Computed values

Task: estimate the DFT-HSE06 result for Cu₆MoO₈ [#200].
Answer: maximum spin magnetic moment on a single atom 1.413 μB

Q: What does DFT-r2SCAN give for Br₂Cl₄CsKMn [#119]?
A: The maximum spin magnetic moment on a single atom is 3.122 μB.

Q: What does rVV10 give for Cr substituting for Nb in 2H-NbSe2 [P63/mmc] (1 in 8)?
A: The maximum spin magnetic moment on a single atom is 2.170 μB.

Task: estimate the DFT-HSE06 result for LiO₆Si₂V (110) [#15] (12.5 Å thick film).
Answer: maximum spin magnetic moment on a single atom 1.613 μB

Task: estimate the DFT-HSE06 result for Ba₄Co₂Cu₄O₄SSe₃ [#38].
Answer: maximum spin magnetic moment on a single atom 2.630 μB

Task: estimate the HSEsol result for Mo substituting for Cu in SrCuO2 [Cmcm] (1 in 8).
Answer: maximum spin magnetic moment on a single atom 0.667 μB

Task: estimate the DFT-HSE06 result for Ta substituting for Cr (site 3 of 3) in Ba5Cr5O14 [P-3m1] (1 in 5) (remark: not the ground state).
Answer: maximum spin magnetic moment on a single atom 2.834 μB

Task: estimate the PBE0 result for the Bi_S defect in FGdS [#129] (1 out of 8) (remark: doubtful).
Answer: maximum spin magnetic moment on a single atom 6.909 μB

Task: estimate the DFT-HSE06 result for GeMnRhTi (110) [#216] (10.5 Å thick film) (remark: doubtful).
Answer: maximum spin magnetic moment on a single atom 3.892 μB

Task: estimate the DFT-PBEsol result for the (10-10) surface of Fe3Co2Pt [P-3m1] (3.5 Å film) (remark: doubtful: the result may have an error that comes from the set-up or the analysis).
Answer: maximum spin magnetic moment on a single atom 2.962 μB

Q: What does TASK give for GdKO₃Pd [#12]?
A: The maximum spin magnetic moment on a single atom is 6.746 μB.

Task: estimate the GAM result for B₂NiO₆Si [#148].
Answer: maximum spin magnetic moment on a single atom 1.596 μB

Q: What does DFT-PBEsol give for hexagonal Gd₂O₃ (112̄0) [#164] (3.7 Å thick film)?
A: The maximum spin magnetic moment on a single atom is 6.787 μB.

Task: estimate the OFR2 result for Ba₃NiO₆Zn₂ [#5].
Answer: maximum spin magnetic moment on a single atom 1.490 μB

Task: estimate the HISS result for Fe₃LaO₉Sr₂ [#164].
Answer: maximum spin magnetic moment on a single atom 3.915 μB
In the lab, Fe3LaO9Sr2 (phase not stated) shows an ordered moment of 2.8 μB (for Fe, Fe5+ site, charge-ordered state, approximate, neutron diffraction).

Task: estimate the DFT (LDA) result for Cs₂F₆FeRb [#225].
Answer: maximum spin magnetic moment on a single atom 4.276 μB